DFT results

HSE06 on r2SCAN geometries predicts that crystalline Si3Ge (P-4m2) with 7.5×10²⁰ cm⁻³ of Zn impurities at 6.25% Ge-site occupancy (ordered alloy supercell, periodic charge-neutral doping, pristine r2SCAN lattice constants, SOC not included) (remark: this method missed its lab check) has an optical effective mass along c (undoped host with as many holes in rigid bands) of 0.374 m_e and an optical effective mass perpendicular to c (undoped host with as many holes in rigid bands) of 0.375 m_e.